Simulation summary

Q: What does r2SCAN+rVV10 give for In2HfI2Cl4 (space group C2/m)?
A: The mean Bader basin volume (In) is 31.5 Å³, the mean Bader basin volume (Hf) is 12.2 Å³, the mean Bader basin volume (I) is 46.3 Å³ and the mean Bader basin volume (Cl) is 29.9 Å³.

Task: estimate the r2SCAN+rVV10 result for Cs3Pb2CdBr9 (space group P-3m1).
Answer: formation energy -1.47 eV/atom

Q: What does r²SCAN give for Yb2Pd(BO3)2 (space group P-1)?
A: The net magnetic moment is 0.00 μB/atom.

Task: estimate the r²SCAN result for Ac3Os2O10 (space group C2/m).
Answer: mean Bader basin volume (Ac) 20.6 Å³, mean Bader basin volume (Os) 10.0 Å³ and mean Bader basin volume (O) 12.9 Å³

Q: What does r2SCAN shifted to the HSE06 gap give for Cs2LiVO4 (space group Cmc2_1)?
A: The refractive index at long wavelengths is 1.78, the electronic permittivity is 3.16, the refractive index at 589 nm is 1.81, the birefringence at long wavelengths is 0.013, the birefringence at 589 nm is 0.015 and the Abbe number is 36.

Q: What does HSE give for K4Mg2PbSn (space group Amm2)?
A: The calculated least direct gap is 0.53 eV, the calculated band gap with spin-orbit coupling is 0.22 eV and the calculated least direct gap with spin-orbit coupling is 0.39 eV.

Q: What does r²SCAN give for RhPdPtSb (space group P4/nmm)?
A: The states at the Fermi level is 0.36 per eV per atom.

Q: What does r2SCAN+rVV10 shifted to the HSE06 gap give for C6H10INO2 (space group P-1)?
A: The onset of direct absorption at 1 per μm is 4.94 eV, the calculated onset above band gap is 0.08 eV, the onset of direct absorption at 10 per μm is 5.77 eV, the direct absorption at 589 nm is 0.00 per μm and the efficiency of an ideal solar cell 0.5 μm thick by direct absorption is 0.0 %.

Task: estimate the r²SCAN result for La2MnZnC (space group P4/mmm) (remark: metallic, and in good metals electrons carry most of the heat).
Answer: bulk over shear modulus 1.68, longitudinal sound speed 4.54 km/s, transverse sound speed 2.61 km/s, mean sound speed 2.90 km/s, Debye temperature 307 K and minimum lattice thermal conductivity 0.68 W/(m K)

Q: What does r²SCAN give for LaAg6Al2 (space group P4/mmm)?
A: The elastic constant (C11) is 124 GPa, the elastic constant (C12) is 47.0 GPa, the elastic constant (C13) is 84.8 GPa, the elastic constant (C33) is 107 GPa, the elastic constant (C44) is 49.8 GPa and the elastic constant (C66) is 17.5 GPa.

Q: What does r²SCAN give for Ca2Pt4CuGa3 (space group P-4m2)?
A: The mean Bader basin volume (Ca) is 13.3 Å³, the mean Bader basin volume (Pt) is 24.6 Å³, the mean Bader basin volume (Cu) is 13.8 Å³ and the mean Bader basin volume (Ga) is 14.4 Å³.

Q: What does r2SCAN+U give for Co3AsO8 (space group C2/m)?
A: The energy above hull is 139 meV/atom and the density is 5.10 g/cm³.